BaAg$_{5}$Zn$_{2}$ (Immm) by PET-OMAD-S (machine-learned potential) => shear modulus (Hill average) 19.22 GPa, Young's modulus (Hill average) 52.48 GPa, Poisson's ratio (Hill average) 0.365, longitudinal speed of sound in a polycrystal 3.304 km/s, transverse speed of sound in a polycrystal 1.521 km/s, elastic Debye temperature 187.4 K
Y2Ge2O7 (P43212) by r²SCAN => shear modulus (Hill average) 60.99 GPa, Young's modulus (Hill average) 160.8 GPa, elastic constant C11 263.9 GPa, elastic constant C12 92.55 GPa, elastic constant C13 83.73 GPa, elastic constant C33 279.1 GPa
Cd$_{3}$HgSeTe$_{3}$ (Cm) by Stillinger-Weber (force field) => shear modulus (Hill average) 19.93 GPa, Young's modulus (Hill average) 52.06 GPa, Poisson's ratio (Hill average) 0.306, longitudinal speed of sound in a polycrystal 3.334 km/s, transverse speed of sound in a polycrystal 1.763 km/s, elastic Debye temperature 184.1 K
PbSn$_{2}$SSe$_{2}$ (I4/mmm) by GGA-PBEsol => shear modulus (Hill average) 29.25 GPa, Young's modulus (Hill average) 74.97 GPa, elastic constant C11 95.06 GPa, elastic constant C12 63.69 GPa, elastic constant C13 12.99 GPa, elastic constant C33 145.0 GPa
CaLa3Pt2Si2 (Pm) by PET-OMAD-S (machine-learned potential) => shear modulus (Hill average) 22.98 GPa, Young's modulus (Hill average) 62.49 GPa, highest zone-centre vibration of the computed cell 314.3 cm⁻¹, energy of mixing from Ca2PtSi and La2PtSi in the P21/m structure -16.90 meV/atom, Poisson's ratio (Hill average) 0.359, longitudinal speed of sound in a polycrystal 3.717 km/s
Zr$_{2}$GaN (R$\bar{3}$m) by PET-OMat-S (machine-learned potential) => shear modulus (Hill average) 67.43 GPa, Young's modulus (Hill average) 173.1 GPa, Poisson's ratio (Hill average) 0.283, longitudinal speed of sound in a polycrystal 5.721 km/s, transverse speed of sound in a polycrystal 3.147 km/s, elastic Debye temperature 412.4 K
RbNaCuP (P2$_{1}$/m) by GGA-PBEsol => shear modulus (Hill average) 11.15 GPa, Young's modulus (Hill average) 28.07 GPa, highest zone-centre vibration of the computed cell 365.5 cm⁻¹, Poisson's ratio (Hill average) 0.259, longitudinal speed of sound in a polycrystal 3.210 km/s, transverse speed of sound in a polycrystal 1.830 km/s
Au$_{5}$Cu$_{4}$ (I4/mmm) by EAM (force field) (remark: doubtful: it relaxed to a cell whose proportions differ from the given one's by over 8%) => shear modulus (Hill average) 34.52 GPa, Young's modulus (Hill average) 95.80 GPa, elastic constant C11 205.1 GPa, elastic constant C12 96.15 GPa, elastic constant C13 130.3 GPa, elastic constant C33 157.8 GPa
CsNa$_{2}$TaSe$_{3}$S (Cm) by MACE-MPA-0 (machine-learned potential) => shear modulus (Hill average) 7.93 GPa, Young's modulus (Hill average) 20.72 GPa, highest zone-centre vibration of the computed cell 402.2 cm⁻¹, energy of mixing from CsNa2TaS4 and CsNa2TaSe4 in the I-42m structure -6.866 meV/atom, Poisson's ratio (Hill average) 0.307, longitudinal speed of sound in a polycrystal 2.709 km/s
Ti5Zn2Al (I4/mmm) by PET-MAD-S 1.6 (machine-learned potential) => shear modulus (Hill average) 54.34 GPa, Young's modulus (Hill average) 139.4 GPa, elastic constant C11 160.6 GPa, elastic constant C12 71.67 GPa, elastic constant C13 88.68 GPa, elastic constant C33 140.7 GPa
Ba2SrSnO (P4/mmm) by DFT-LDA => shear modulus (Hill average) 32.27 GPa, Young's modulus (Hill average) 79.35 GPa, Poisson's ratio (Hill average) 0.230, longitudinal speed of sound in a polycrystal 4.010 km/s, transverse speed of sound in a polycrystal 2.375 km/s, elastic Debye temperature 255.3 K
Zn$_{3}$TeS$_{2}$ (Cmc2$_{1}$) by Stillinger-Weber (force field) => shear modulus (Hill average) 34.99 GPa, Young's modulus (Hill average) 92.42 GPa, highest zone-centre vibration of the computed cell 451.6 cm⁻¹, energy of mixing from ZnTe and ZnS in the P63mc structure 27.37 meV/atom, Poisson's ratio (Hill average) 0.321, longitudinal speed of sound in a polycrystal 5.301 km/s
RuSnPb (Ima2) by SevenNet-l3i5 (machine-learned potential) => shear modulus (Hill average) 21.14 GPa, Young's modulus (Hill average) 58.84 GPa, highest zone-centre vibration of the computed cell 174.4 cm⁻¹, energy of mixing from RuSn2 and RuPb2 in the I4/mcm structure 0.451 meV/atom, Poisson's ratio (Hill average) 0.391, longitudinal speed of sound in a polycrystal 3.285 km/s
Bi$_{2}$TeSe$_{2}$ (Cm) by GFN1-xTB (tight binding) => shear modulus (Hill average) 13.36 GPa, Young's modulus (Hill average) 36.57 GPa, energy of mixing from Bi2Te3 and Bi2Se3 in the R3m structure -3.898 meV/atom, Poisson's ratio (Hill average) 0.369
WSi$_{3}$C$_{4}$ (Cm) by PET-OMAD-S (machine-learned potential) => shear modulus (Hill average) 104.8 GPa, Young's modulus (Hill average) 269.9 GPa, Poisson's ratio (Hill average) 0.288, longitudinal speed of sound in a polycrystal 7.686 km/s, transverse speed of sound in a polycrystal 4.193 km/s, elastic Debye temperature 625.8 K
Nb$_{3}$W (R$\bar{3}$m) by PET-MAD-S 1.6 (machine-learned potential) => shear modulus (Hill average) 33.89 GPa, Young's modulus (Hill average) 94.07 GPa, elastic constant C11 186.3 GPa, elastic constant C12 125.5 GPa, elastic constant C13 112.0 GPa, elastic constant C33 188.2 GPa
Sc$_{3}$RhNi$_{2}$SiGe$_{2}$ (Amm2) by PET-OMat-S (machine-learned potential) => shear modulus (Hill average) 66.60 GPa, Young's modulus (Hill average) 170.4 GPa, highest zone-centre vibration of the computed cell 337.5 cm⁻¹, energy of mixing from Sc3RhNi2Ge3 and Sc3RhNi2Si3 in the Amm2 structure -18.50 meV/atom, Poisson's ratio (Hill average) 0.279, longitudinal speed of sound in a polycrystal 5.911 km/s
GaB$_{3}$N$_{3}$P (P3m1) by PET-OMAD-S (machine-learned potential) => shear modulus (Hill average) 148.1 GPa, Young's modulus (Hill average) 366.3 GPa, elastic constant C11 384.8 GPa, elastic constant C12 138.1 GPa, elastic constant C13 112.7 GPa, elastic constant C33 631.9 GPa
Pb$_{4}$Cd$_{2}$Se$_{5}$Te (P$\bar{3}$m1) by PET-OMAD-S (machine-learned potential) => shear modulus (Hill average) 21.00 GPa, Young's modulus (Hill average) 55.44 GPa, elastic constant C11 76.27 GPa, elastic constant C12 34.73 GPa, elastic constant C13 42.25 GPa, elastic constant C33 70.48 GPa
Be$_{2}$AsN$_{3}$ (Cmc2$_{1}$) by r²SCAN => shear modulus (Hill average) 162.8 GPa, Young's modulus (Hill average) 385.2 GPa, Poisson's ratio (Hill average) 0.183, longitudinal speed of sound in a polycrystal 9.844 km/s, transverse speed of sound in a polycrystal 6.134 km/s, elastic Debye temperature 981.1 K
Fe$_{3}$Pt$_{5}$Ni$_{2}$ (P2/m) by MACE-MPA-0 (machine-learned potential) => shear modulus (Hill average) 87.41 GPa, Young's modulus (Hill average) 230.5 GPa, Poisson's ratio (Hill average) 0.318, longitudinal speed of sound in a polycrystal 4.654 km/s, transverse speed of sound in a polycrystal 2.402 km/s, elastic Debye temperature 333.7 K
La$_{3}$Au$_{3}$As$_{2}$PH$_{3}$ (R3) by vdW-DF2 => shear modulus (Hill average) 29.44 GPa, Young's modulus (Hill average) 75.25 GPa, highest zone-centre vibration of the computed cell 1238 cm⁻¹, Poisson's ratio (Hill average) 0.278, longitudinal speed of sound in a polycrystal 3.482 km/s, transverse speed of sound in a polycrystal 1.931 km/s
FrCuO$_{2}$ (Cmcm) by GGA-PBEsol => shear modulus (Hill average) 11.56 GPa, Young's modulus (Hill average) 31.08 GPa, Poisson's ratio (Hill average) 0.344, longitudinal speed of sound in a polycrystal 2.867 km/s, transverse speed of sound in a polycrystal 1.399 km/s
Ta$_{2}$Mo$_{2}$WCrN$_{6}$ (Cm) by PET-OMat-S (machine-learned potential) => shear modulus (Hill average) 205.7 GPa, Young's modulus (Hill average) 512.2 GPa, highest zone-centre vibration of the computed cell 616.6 cm⁻¹, energy of mixing from Ta2Mo3CrN6 and Ta2W3CrN6 in the C2/m structure 2.625 meV/atom, Poisson's ratio (Hill average) 0.245, longitudinal speed of sound in a polycrystal 7.125 km/s
ordered BaSe$_{0.8}$Te$_{0.2}$ (Immm) by PET-OMAD-S (machine-learned potential) => shear modulus (Hill average) 19.41 GPa, Young's modulus (Hill average) 49.39 GPa, Poisson's ratio (Hill average) 0.272, longitudinal speed of sound in a polycrystal 3.478 km/s, transverse speed of sound in a polycrystal 1.946 km/s, elastic Debye temperature 194.2 K
Zn$_{5}$In$_{2}$Te$_{6}$Se$_{2}$ (Cm) by PET-OMAD-S+D3(BJ) (machine-learned potential) => shear modulus (Hill average) 20.42 GPa, Young's modulus (Hill average) 53.10 GPa, highest zone-centre vibration of the computed cell 229.6 cm⁻¹, energy of mixing from Zn5In2Se8 and Zn5In2Te8 in the I-4m2 structure 11.19 meV/atom, Poisson's ratio (Hill average) 0.300, longitudinal speed of sound in a polycrystal 3.466 km/s
Ag$_{3}$Ga$_{2}$AlSe$_{6}$ (I$\bar{4}$) by PET-OMat-S (machine-learned potential) => shear modulus (Hill average) 17.20 GPa, Young's modulus (Hill average) 46.35 GPa, elastic constant C11 67.96 GPa, elastic constant C12 44.48 GPa, elastic constant C13 43.14 GPa, elastic constant C33 60.12 GPa
YAsO (Imm2) by SevenNet-l3i5 (machine-learned potential) => shear modulus (Hill average) 38.70 GPa, Young's modulus (Hill average) 101.2 GPa, Poisson's ratio (Hill average) 0.307, longitudinal speed of sound in a polycrystal 5.127 km/s, transverse speed of sound in a polycrystal 2.706 km/s, elastic Debye temperature 338.5 K
SrEu3Mg4Bi8 (Amm2) by MACE-MPA-0 (machine-learned potential) => shear modulus (Hill average) 22.07 GPa, Young's modulus (Hill average) 54.30 GPa, highest zone-centre vibration of the computed cell 237.3 cm⁻¹, energy of mixing from EuMgBi2 and SrMgBi2 in the I4/mmm structure 1.751 meV/atom, Poisson's ratio (Hill average) 0.230, longitudinal speed of sound in a polycrystal 2.877 km/s
In3GaS6 (P1) by PET-OMat-S+D3(BJ) (machine-learned potential) => shear modulus (Hill average) 17.71 GPa, Young's modulus (Hill average) 44.35 GPa, highest zone-centre vibration of the computed cell 372.8 cm⁻¹, Poisson's ratio (Hill average) 0.252, longitudinal speed of sound in a polycrystal 3.624 km/s, transverse speed of sound in a polycrystal 2.086 km/s
La$_{2}$ZrScBiSb (Imm2) by PET-OMat-S (machine-learned potential) => shear modulus (Hill average) 26.54 GPa, Young's modulus (Hill average) 69.45 GPa, energy of mixing from La2Sc2BiSb and La2Zr2BiSb in the I4mm structure 22.55 meV/atom, Poisson's ratio (Hill average) 0.308, longitudinal speed of sound in a polycrystal 3.686 km/s, transverse speed of sound in a polycrystal 1.940 km/s
Ba$_{2}$AuO$_{2}$I (R$\bar{3}$m) by GGA-PBEsol => shear modulus (Hill average) 13.76 GPa, Young's modulus (Hill average) 37.29 GPa, elastic constant C11 67.00 GPa, elastic constant C12 37.83 GPa, elastic constant C13 28.08 GPa